Task: estimate the r²SCAN result for Re on Ta's site next to a vacancy of Ta in θ-TaN (space group P-6m2) (in the lowest form on its migration path) (remark: not checked against measurements).
Answer: site-projected magnetic moment at the solute, μ_solute 0.0 μ_B and difference in total spin moment between the defective and perfect supercells, M(defect) − M(perfect) 0.2 μ_B

Q: What does PBEsol give for Be(Co) in Co (cobalt) (space group Fm3̄m, cubic)?
A: The site-projected magnetic moment at the solute, μ_solute is -0.1 μ_B and the difference in total spin moment between the defective and perfect supercells, M(defect) − M(perfect) is -2.4 μ_B.